Simulation summary

| compound | system | method | remark | electron affinity χ [eV] |
|---|---|---|---|---|
| SSeSn | ultrathin sheet | HSEsol | doubtful | 5.27 |
| SbGaSe2S | sheet, two layers, turned 180°, Se over S | PBE+D3(BJ) | doubtful | 4.88 |